{"compound": "bare Cu(100) surface", "system": "bis(ethylcyclopentadienyl)ruthenium adsorbed on a full inhibitor layer of (dimethylamino)trimethylsilane (bound by SiMe3(NMe2) → SiC5H14N* + ½ H2; 2.0 per nm²), 1.01 nm² cell", "method": "transition-state theory on optB88-vdW//r2SCAN+rVV10", "remark": "not checked against measurements; crowded by its periodic images; with estimated vibrations", "Arrhenius activation energy for molecular desorption (250 °C) [eV]": 0.94, "base-10 logarithm of the rate constant for desorption of the intact molecule in s⁻¹ at 150 °C": 7.1, "base-10 logarithm of the rate constant for desorption of the intact molecule in s⁻¹ at 250 °C": 9.2, "base-10 logarithm of the rate constant for desorption of the intact molecule in s⁻¹ at 350 °C": 10.7}
{"compound": "bare Ru(0001) surface", "system": "reaction Al(iBu)3 → C12H26Al* + H* (by C-H scission; Al(iBu)3 = triisobutylaluminium) at a full inhibitor layer of butanethiol (bound by BuSH → C4H9S* + ½ H2; 5.7 per nm²), less one molecule per cell,, 1.57 nm² cell, gas at 10 Pa", "method": "transition-state theory on optB88-vdW//r2SCAN+rVV10", "remark": "not checked against measurements; an unconfirmed saddle; with estimated vibrations", "Arrhenius activation energy for reaction from the adsorbed state (250 °C) [eV]": 0.85, "log10(k/s⁻¹) from the adsorbed state at 250 °C": 4.8, "log10 of the backward rate constant (s⁻¹) at 250 °C": 11.5, "log10 of the reaction probability at 250 °C": -4.6}